DFT results

4H-SiC sample with 10^19.35 aluminum impurity atoms per cubic centimeter, grown at an anion share of 1 and a temperature of 1250 °C by HSE06 defect energies in mass action → log₁₀(p/cm⁻³) 18.15, log10 of the compensating charge concentration in cm⁻³ 15.83, supersaturation (μ − μ_sat) 0.366 eV
Ga-doped Si (10^20.07 cm⁻³) grown at 800 °C by VASP (PBEsol) → log₁₀(p/cm⁻³) 20.07, solid solubility as log10(atoms/cm³) 19.66, supersaturation (μ − μ_sat) 0.132 eV
GaAs grown in a hydrogen ambient (10^−1 bar, 650 °C, anion share 0.57) with Be at a doping level of 10^19.22 cm⁻³ and given a post-growth anneal at 550 °C by VASP (PBEsol with hybrid band edges) → log₁₀(p/cm⁻³) 19.22, acceptor energy level 0.0202 eV, log10 of the compensating charge concentration in cm⁻³ 15.62, supersaturation (μ − μ_sat) -0.215 eV
WS2:Nb ([Nb] = 10^20.7 cm⁻³, growth temperature 1100 °C, anion share 0.75) by VASP (PBEsol) → log₁₀(p/cm⁻³) 20.70, acceptor energy level 0.110 eV, supersaturation (μ − μ_sat) -0.162 eV